Computed values

Crystal; Symmetry; System; Functional; Result
AlBNAs; No. 160; ε_biax = -3% in the (11-20) plane; HSE06; calculated direct gap Eg,dir 1.591 eV
ordered La2Se1.5S1.5; No. 26; -; HISS; calculated band gap Eg 1.84 eV